Simulation summary

When C₆Cl₄Se₆Ru₂ (space group #12) (pressure: 2 GPa) is calculated with LDA, the conduction-band effective mass is 0.71 m_0. When HAlSO5 (space group C2/c) is calculated with GGA-PBEsol, the conduction-band effective mass is 0.49 m_0. We ran r²SCAN on wurtzite gallium phosphide (space group #186) (sheared by +1.5% between the [11̄00] and [0001] axes) (remark: doubtful) and found that its conduction-band effective mass is 0.30 m_0. Experimentally, GaP (F-43m) has an electron mass of 0.25 m_e (n-type, cyclotron mass, B along [100], pulsed-field cyclotron resonance). We ran MS-PBEl on Al₈C₂S₇O (space group #8) (+0.75% (010) biaxial strain) and found that its conduction-band effective mass is 0.35 m_0.